Computed values

compound; space group; theory; result
tetragonal Y-Cu-Sn compound YCuSn2; No. 129; r2SCAN; magnetization M 0.00 μB per atom
monoclinic Cu2HgSnSeS3; No. 8; Boltzmann equation in r2SCAN; "off-diagonal fraction κOD/κL at 300 K (BTE, r2SCAN) 5.72 %; mean relative phonon linewidth at 300 K (BTE, r2SCAN) 3.74 %"
monoclinic copper titanium selenide Cu2TiSe3; No. 12; AMSET without the carriers' screening of phonons (r2SCAN's bands fitted to HSE06's, with spin-orbit coupling); "n-type carrier mobility at 600 K computed with AMSET 21 cm2/V·s; AMSET power factor at 600 K and optimal electron doping 18.3 μW/(cm K²); thermoelectric power from AMSET for 10¹⁹ electrons/cm³ at 600 K -441 μV/K; peak n-type ZT at 600 K with an assumed lattice thermal conductivity 0.80; AMSET-calculated n-type mobility at 600 K along the axis with the second-highest mobility 19 cm2/V·s; polar optical phonon scattering rate of electrons in the pure crystal at 600 K 71.4 per ps"
GeSb2S4; R3m; r2SCAN+rVV10; cell volume per atom 23.3 Å3/atom
tetragonal thorium osmium aluminum boride ThOs2Al2B; No. 123; r2SCAN; bulk modulus 182 GPa
Li3YBi2; P-3m1; r2SCAN; cell volume per atom 22.7 Å3/atom
orthorhombic zirconium aluminum oxide Zr3AlO; No. 63; r2SCAN; "hyperbolic window width ΔE 0.00 eV; chroma 2; L* colour parameter 76; CIE a* -1; b* color value (+ yellow, − blue) 2; smallest principal plasma frequency ħω_p 1.90 eV"
orthorhombic Cu2CdSiTe2S2; No. 42; HSE06; computed minimum direct band gap 1.26 eV